Computed values

compound; space group; case; functional; remark; result
isolated Ne⁰–Cs⁰ atom pair; -; lowest electronic state found, head-on collision, vs. center-of-mass energy; scalar-relativistic ωB97M-V; not checked against measurements; "classical turning point at 1 eV 2.280 Å; classical turning point at 3 eV 1.982 Å; classical turning point at 10 eV 1.633 Å; classical turning point at 30 eV 1.298 Å; classical turning point at 100 eV 0.989 Å; classical turning point at 300 eV 0.755 Å"
isolated Rh⁰–Ir⁰ atom pair; -; lowest-lying state found, taken as positive with the positive pole at Ir; scalar-relativistic r²SCAN; -; "dipole at 0.4 Å internuclear separation -1.26 D; dipole at 0.45 Å internuclear separation 0.32 D; dipole at 0.5 Å internuclear separation -1.76 D; dipole at 0.6 Å internuclear separation 0.83 D; dipole at 0.7 Å internuclear separation -0.76 D; dipole at 0.8 Å internuclear separation -1.07 D"
amorphous In-Ga-Zn-O (In:Ga:Zn = 2:2:1); -; "O atom (bonded to 3 In; to 4 In without the defect; 3.84 Å from the defect) at interstitial H (charge +1; as a hydroxyl; nearest metals Ga at 2.4 Å, Zn at 2.5 Å, Ga at 2.5 Å, Ga at 2.8 Å and In at 2.9 Å)"; r²SCAN; "not checked against measurements; a learned potential made the glass; includes a lasting rearrangement of the glass; without the cell's charged background, about 0.2 eV higher per unit of positive charge; with the core hole its sign may differ"; "O 1s XPS binding energy shift (initial-state approximation) referenced to the mean of all O sites in the defect-free film -0.30 eV; initial-state contribution to the O 1s binding energy shift, referenced to the same atom with no defect present -0.06 eV"
HfO2 in non-crystalline form; -; reaction Hf-O + H2 → Hf-H + H-O of one molecule with one Hf-O bond, at one 2.17 Å bond picked as typical, with the attacked Hf bonded to 7 O, and the leaving O to 4 Hf at angles of 101°, 106° and 130° to the bond, with the molecule beside it, before it reacts; r²SCAN+rVV10; a learned potential made the glass; "d(Hf–O) between the attacked and leaving atoms 2.17 Å; Hf–H attack distance (target atom to the attacking atom of the molecule) 3.09 Å; interatomic distance between the reacting molecule's attacking H and the migrating H 0.75 Å; r(leaving O···transferred H) 3.55 Å"
zinc sulfide (ZnS); F-43m; coherent (111) twin boundary, rotational twin, free-hole concentration 10×10²⁰ cm⁻³; LDA on r²SCAN geometries; not checked against measurements; fault energy per unit area 8.8 mJ/m²
Pca2₁ Hf0.5Zr0.5O2 with 3.12% Ca on cation sites, compensated by vacancies on 1.56% of O sites; -; film constrained in plane to the (111) net of the polar phase, biaxially strained by -3%, own lowest-energy orientation, alloy modeled by one Zr16Hf15CaO63 SQS; HSE06 on r²SCAN+rVV10 geometries; not checked against measurements; "highest occupied electronic level measured from that of the polar Pca2_1 film, with energies lined up at the anions 0.00 eV; conduction band minimum relative to that of the polar Pca21 film (aligned at the anions) -0.02 eV"
amorphous In-Ga-Zn-O (In:Ga:Zn = 4:2:3); -; "In atom (neighbours O at 2.10, 2.16, 2.16, 2.27 and 2.36 Å; H at 1.84 Å; nearest metal Ga at 2.85 Å; 1.84 Å from the defect) at an O vacancy holding two H (charge 0; as two H on metals; the missing O was bonded to 3 In and 1 Zn; nearest metals Zn at 2.1 Å, In at 2.2 Å, In at 2.3 Å, In at 2.5 Å and Zn at 3.1 Å)"; r²SCAN; "not checked against measurements; a learned potential made the glass; with the core hole its sign may differ"; "In 1s XPS binding energy shift (initial-state approximation) referenced to the mean of all In sites in the defect-free film 0.29 eV; initial-state contribution to the In 1s binding energy shift, referenced to the same atom with no defect present 0.60 eV"
bulk Si (Fd-3m) containing Sn_Si defects at a site fraction of 0.781% (3.9×10²⁰ cm⁻³); -; periodically doped with neutral impurities, r2SCAN cell parameters from before doping, excluding SOC; r²SCAN; the same calculation in HSE06 missed its lab check; calculated change in Eg with doping (host-like valence edge to host-like conduction edge) -0.021 eV
gas-phase electron-impact dissociative ionization TiF2Cl2 + e⁻ → Cl⁺ + TiF2Cl + 2e⁻; -; -; r²SCAN-D4//ωB97X-D3(BJ); not checked against measurements; minimum energy thermochemically required for the reaction at 0 K 17.31 eV
low-density amorphous structure of InGaZnO4 at 5.53 grams per cubic centimetre; -; "Zn atom (bonded to 4 O; to 5 O without the defect; 2.62 Å from the defect) at interstitial H (charge +1; as a hydroxyl; nearest metals Zn at 2.5 Å, In at 2.6 Å, Zn at 2.6 Å, Ga at 2.7 Å and Zn at 2.9 Å)"; LAK on r²SCAN geometries; "such values missed their lab check; a learned potential made the glass; the structure isn't a minimum in HSE06; includes a lasting rearrangement of the glass"; ⁶⁷Zn quadrupolar coupling constant C_Q 19.0 MHz
2×1-reconstructed Si(001), otherwise H-terminated; -; "reaction SiH2CH3* → SiH* + CH4(g) (elimination from an adsorbed fragment; the group's CH3 leaves with one of its own H atoms) at the two atoms of one dimer (Ge-SiH2CH3 and Ge-H), slab model with a 2.36 nm² lateral cell"; ωB97M-V//r²SCAN+rVV10 with a CCSD(T) cluster correction; not checked against measurements; "net reaction energy to the desorbed, separated products 1.85 eV; reaction energy, final state = products on the surface before desorption 1.71 eV; desorption energy E_des (gaseous product) 0.14 eV"
alpha-quartz SiO2; P3221; S on O's site next to Sn on Si's site, charge 0, atom: Sn with 3 O at 1.92 to 1.94 Å and 1 S at 2.31 Å, part of the defect; r²SCAN ΔSCF; such values missed their lab check, which had only other elements; "Sn 3d binding energy minus that of tin substituting for silicon in charge state 0 -0.31 eV; Sn 3d BE shift due to initial-state effects, relative to the Sn-on-Si defect at q = 0 0.00 eV; final-state contribution to the Sn 3d core-level shift relative to Sn on the Si site in charge state 0 -0.31 eV"
4H-SiC(0001), with one H on each top Si atom; -; reaction Si-H* + SiMe3(NMe2) → Si-SiMe3* + HNMe2 (SiMe3(NMe2) = (dimethylamino)trimethylsilane), 0.98 nm² cell; ωB97M-V//r²SCAN+rVV10; "r2SCAN+rVV10 missed its lab check on barriers; on the hexagonally stacked one of this polytype's two terraces"; "activation energy from the adsorbed state 2.89 eV; ΔE‡ relative to the separated reactants 2.36 eV"
gas-phase reaction Mn(EtCp)2 + HF → Mn(EtCp)F + EtCpH; -; -; PBE0-D3(BJ); a ground state's spin is unsure; "magnitude of the imaginary vibrational frequency at the first-order saddle point 794 cm^-1; interatomic distance between fluorine and hydrogen in the transition state, for the bond that breaks 1.127 Å; interatomic distance between manganese and carbon in the transition state, for the bond that breaks 2.888 Å; C···H separation in the TS structure for the nascent bond 1.408 Å; Mn···F separation in the TS structure for the nascent bond 1.999 Å"
gas-phase YH2(OH) fragmentation yielding YH2 and OH; -; -; r²SCAN-D4//ωB97X-D3(BJ); not checked against measurements; bond dissociation energy D_0 5.45 eV
5-layer stack of WS2 in AbA BcB CaC AcA CaC stacking; -; site order: bottom to top, uppercase = anion; LDA; not checked against measurements; "valence band edge referenced to the upper vacuum level -5.309 eV; E_CBM − E_vac (top side) -4.371 eV"
Si; -; W_{i}, in the energetically most favorable arrangement on its migration route; PBEsol; the same calculation in r2SCAN missed its lab check; "lowest principal value of the force dipole tensor at defect charge q = +1, Fermi level at the top of the valence band (positive when it dilates the crystal) 0.8 eV; second-largest principal value of the elastic dipole tensor Pij at q = +1 with the Fermi level at the valence band edge (positive sign for expansion) 2.3 eV; largest elastic dipole eigenvalue at charge +1, Fermi energy at the valence-band maximum (positive if the lattice expands) 2.3 eV"
MgCd; Pmma; r2SCAN structure, axes b < a < c; HSE06; -; "ρ₀λ product along a (constant mean free path approximation) 12.9 ×10⁻¹⁶ Ω m²; ρ₀λ product along b (constant mean free path approximation) 11.4 ×10⁻¹⁶ Ω m²; ρ₀λ product along c (constant mean free path approximation) 15.5 ×10⁻¹⁶ Ω m²; ρ×λ figure of merit (constant mean free path, from the isotropic average of the conductivity tensor) 13.0 ×10⁻¹⁶ Ω m²"
the gas-phase ion-pair formation e⁻ + GeH2(NMe3) → GeH2⁻ + NMe3⁺ + e⁻; -; -; PBE0-D3(BJ)//ωB97X-D3(BJ); not checked against measurements; minimum energy thermochemically required for the reaction at 0 K 7.62 eV
Pca2₁ HfO2 with 18.8% Ga on cation sites, compensated by vacancies on 4.69% of O sites; -; fully relaxed Hf26Ga6O61 supercell, one special quasi-random structure; r²SCAN; not checked against measurements; "bulk modulus K (VRH) 172 GPa; VRH shear modulus 84 GPa"
gas-phase dissociation CoH(chd) → CoH + chd; -; chd: 1,3-cyclohexadiene; PBE0-D3(BJ)//ωB97X-D3(BJ); not checked against measurements; bond dissociation energy D_0 1.72 eV
perovskite-phase BaTiO3; -; epitaxial (110) film at 0% misfit strain, R3m symmetry, apc ≤ bpc, single-domain state at 0 K, strain held fixed; PBEsol; "the same calculation in r2SCAN+rVV10 missed its lab check; the cell is polar, so this may be a frozen ferroelectric's response; r2SCAN+rVV10 missed a lab check of how strain shifts anatase's soft mode"; "polarisation response to a 1 MV/cm field normal to the film, in the more polarisable sense 4.31 μC cm⁻²; dielectric energy storage density under 1 MV/cm perpendicular to the film for the softer field sign 2.26 J/cm³"
surface reaction HCN_ads → CH_ads + N_ads on single-crystal Ni(111); -; -; harmonic transition-state theory on rev-vdW-DF2; this method missed its lab check on barriers; "log10 of the forward rate coefficient in s⁻¹ at 200 °C 0.0; log10 of the forward rate coefficient in s⁻¹ at 300 °C 2.2; log10 of the forward rate coefficient in s⁻¹ at 400 °C 3.8; common logarithm of the rate constant of the back reaction in s⁻¹ per site, at 300 °C and unit coverages 3.0; log10 of the reaction probability per gas-surface collision at 300 °C -0.3"
Co (0001), bare; -; "reaction Ru(tmm)(CO)3 → C7H5O3Ru* + H* (by C-H scission; Ru(tmm)(CO)3 = tricarbonyl(trimethylenemethane)ruthenium) at a full inhibitor layer of bis(dimethylamino)dimethylsilane (bound by SiMe2(NMe2)2 → SiC6H17N2* + ½ H2; 0.7 per nm²), cell footprint 1.47 nm², gas pressure set to 10 Pa"; transition-state theory on optB88-vdW//r²SCAN+rVV10; "not checked against measurements; assumes that the H is carried off; with estimated vibrations"; "log10 of the net rate per site in s⁻¹ at 150 °C, ignoring competing reactions 4.2; log10 of the net rate per site in s⁻¹ at 250 °C, ignoring competing reactions 4.2; log10 of the net rate per site in s⁻¹ at 350 °C, ignoring competing reactions 4.1"